SnMnCuSe4 (Imma, No. 74) by r²SCAN => ρλ along the worst axis 57.4 ×10⁻¹⁶ Ω m², degree of spin polarization of the current 76 %
BaMg10Au2 (Fmmm) by r²SCAN => Ba 5p orbital occupancy per atom 6.0, occupied Ba 5p band center relative to the Fermi level -13.66 eV, Au 5d orbital occupancy per atom 9.8, occupied Au 5d band center relative to the Fermi level -4.98 eV
RhZr3Sc3Te2 (P-62m, No. 189) by r²SCAN => N(EF) with SOC 0.67 per eV per atom
NbCu3Te3S (R3m, No. 160) by r2SCAN+rVV10 => NN Nb–S separation 2.32 angstrom, NN Cu–S separation 2.33 angstrom, NN Cu–Te separation 2.59 angstrom